First-principles data

gaseous 1-C4H8, name: 1-butene
functional: binary-encounter-Bethe (BEB) theory on Hartree-Fock orbitals with an ωB97M-V threshold
remark: not checked against measurements
electron energy at the peak of the ionization cross section: 74 eV

gaseous GeOCl, name: chlorooxogermanium
functional: binary-encounter-Bethe (BEB) theory on Hartree-Fock orbitals with an ωB97M-V threshold
remark: not checked against measurements; its ionization threshold is unsure
electron energy at the peak of the ionization cross section: 73 eV

gaseous CHF2CHF, name: 1,2,2-trifluoroethyl radical
functional: binary-encounter-Bethe (BEB) theory on Hartree-Fock orbitals with an ωB97M-V threshold
remark: not checked against measurements
electron energy at the peak of the ionization cross section: 112 eV

gaseous CHFCl2, name: dichlorofluoromethane
functional: binary-encounter-Bethe (BEB) theory on Hartree-Fock orbitals with an ωB97M-V threshold
remark: not checked against measurements
electron energy at the peak of the ionization cross section: 82 eV

gaseous GeHFCl2, name: dichlorofluorogermane
functional: binary-encounter-Bethe (BEB) theory on Hartree-Fock orbitals with an ωB97M-V threshold
remark: not checked against measurements
electron energy at the peak of the ionization cross section: 78 eV

gaseous SF2, name: sulfur difluoride
functional: binary-encounter-Bethe (BEB) theory on Hartree-Fock orbitals with an ωB97M-V threshold
remark: not checked against measurements
electron energy at the peak of the ionization cross section: 98 eV

gaseous GaF3, name: gallium trifluoride
functional: binary-encounter-Bethe (BEB) theory on Hartree-Fock orbitals with an ωB97M-V threshold
remark: not checked against measurements; its ionization threshold is unsure
electron energy at the peak of the ionization cross section: 127 eV

gaseous CF3CHFCF3, name: 1,1,1,2,3,3,3-heptafluoropropane
functional: binary-encounter-Bethe (BEB) theory on Hartree-Fock orbitals with an ωB97M-V threshold
remark: not checked against measurements; its ionization threshold is unsure
electron energy at the peak of the ionization cross section: 126 eV

gaseous C2Cl4, name: tetrachloroethylene
functional: binary-encounter-Bethe (BEB) theory on Hartree-Fock orbitals with an ωB97M-V threshold
remark: not checked against measurements
electron energy at the peak of the ionization cross section: 74 eV

gaseous ClCN, name: cyanogen chloride
functional: binary-encounter-Bethe (BEB) theory on Hartree-Fock orbitals with an ωB97M-V threshold
remark: not checked against measurements
electron energy at the peak of the ionization cross section: 81 eV

gaseous c-Si6H12, name: cyclohexasilane
functional: binary-encounter-Bethe (BEB) theory on Hartree-Fock orbitals with an ωB97M-V threshold
remark: not checked against measurements
electron energy at the peak of the ionization cross section: 58 eV

gaseous C2F2, name: difluoroacetylene
functional: binary-encounter-Bethe (BEB) theory on Hartree-Fock orbitals with an ωB97M-V threshold
remark: not checked against measurements
electron energy at the peak of the ionization cross section: 100 eV

gaseous StBu, name: tert-butanethiyl radical
functional: binary-encounter-Bethe (BEB) theory on Hartree-Fock orbitals with an ωB97M-V threshold
remark: not checked against measurements
electron energy at the peak of the ionization cross section: 72 eV

gaseous C3H8, name: propane
functional: binary-encounter-Bethe (BEB) theory on Hartree-Fock orbitals with an ωB97M-V threshold
remark: not checked against measurements; its ionization threshold is unsure
electron energy at the peak of the ionization cross section: 75 eV

gaseous COCl2, name: carbonyl chloride
functional: binary-encounter-Bethe (BEB) theory on Hartree-Fock orbitals with an ωB97M-V threshold
remark: not checked against measurements
electron energy at the peak of the ionization cross section: 82 eV

gaseous Me2NNH2, name: 1,1-dimethylhydrazine
functional: binary-encounter-Bethe (BEB) theory on Hartree-Fock orbitals with an ωB97M-V threshold
remark: not checked against measurements
electron energy at the peak of the ionization cross section: 79 eV

gaseous COS, name: carbonyl sulfide
functional: binary-encounter-Bethe (BEB) theory on Hartree-Fock orbitals with an ωB97M-V threshold
remark: not checked against measurements
electron energy at the peak of the ionization cross section: 78 eV

gaseous GaF2Cl, name: chlorodifluorogallium
functional: binary-encounter-Bethe (BEB) theory on Hartree-Fock orbitals with an ωB97M-V threshold
remark: not checked against measurements
electron energy at the peak of the ionization cross section: 100 eV

gaseous n-C4H10, name: butane
functional: binary-encounter-Bethe (BEB) theory on Hartree-Fock orbitals with an ωB97M-V threshold
remark: not checked against measurements
electron energy at the peak of the ionization cross section: 74 eV

gaseous GeCl3, name: trichlorogermyl radical
functional: binary-encounter-Bethe (BEB) theory on Hartree-Fock orbitals with an ωB97M-V threshold
remark: not checked against measurements
electron energy at the peak of the ionization cross section: 69 eV

gaseous CH2Ph, name: benzyl radical
functional: binary-encounter-Bethe (BEB) theory on Hartree-Fock orbitals with an ωB97M-V threshold
remark: not checked against measurements
electron energy at the peak of the ionization cross section: 74 eV

gaseous C2HF5, name: pentafluoroethane
functional: binary-encounter-Bethe (BEB) theory on Hartree-Fock orbitals with an ωB97M-V threshold
remark: not checked against measurements; its ionization threshold is unsure
electron energy at the peak of the ionization cross section: 125 eV

gaseous CH3CHF, name: 1-fluoroethyl radical
functional: binary-encounter-Bethe (BEB) theory on Hartree-Fock orbitals with an ωB97M-V threshold
remark: not checked against measurements
electron energy at the peak of the ionization cross section: 88 eV

gaseous N2F4, name: tetrafluorohydrazine
functional: binary-encounter-Bethe (BEB) theory on Hartree-Fock orbitals with an ωB97M-V threshold
remark: not checked against measurements
electron energy at the peak of the ionization cross section: 124 eV

gaseous NMe2Pr, name: N,N-dimethylpropylamine
functional: binary-encounter-Bethe (BEB) theory on Hartree-Fock orbitals with an ωB97M-V threshold
remark: not checked against measurements
electron energy at the peak of the ionization cross section: 76 eV

gaseous CH2F2, name: difluoromethane
functional: binary-encounter-Bethe (BEB) theory on Hartree-Fock orbitals with an ωB97M-V threshold
remark: not checked against measurements; its ionization threshold is unsure
electron energy at the peak of the ionization cross section: 112 eV

gaseous tBuSH, name: tert-butanethiol
functional: binary-encounter-Bethe (BEB) theory on Hartree-Fock orbitals with an ωB97M-V threshold
remark: not checked against measurements
electron energy at the peak of the ionization cross section: 72 eV

gaseous CHF2CF2CH2F, name: 1,1,2,2,3-pentafluoropropane
functional: binary-encounter-Bethe (BEB) theory on Hartree-Fock orbitals with an ωB97M-V threshold
remark: not checked against measurements; its ionization threshold is unsure
electron energy at the peak of the ionization cross section: 116 eV

gaseous H2S, name: hydrogen sulfide
functional: binary-encounter-Bethe (BEB) theory on Hartree-Fock orbitals with an ωB97M-V threshold
remark: not checked against measurements
electron energy at the peak of the ionization cross section: 63 eV

gaseous Sn(O)H, name: hydridooxotin
functional: binary-encounter-Bethe (BEB) theory on Hartree-Fock orbitals with an ωB97M-V threshold
remark: not checked against measurements; its ionization threshold is unsure
electron energy at the peak of the ionization cross section: 64 eV

gaseous 2-C4F8, name: (E)-octafluoro-2-butene
functional: binary-encounter-Bethe (BEB) theory on Hartree-Fock orbitals with an ωB97M-V threshold
remark: not checked against measurements
electron energy at the peak of the ionization cross section: 124 eV

gaseous pyrimidine
functional: binary-encounter-Bethe (BEB) theory on Hartree-Fock orbitals with an ωB97M-V threshold
remark: not checked against measurements
electron energy at the peak of the ionization cross section: 81 eV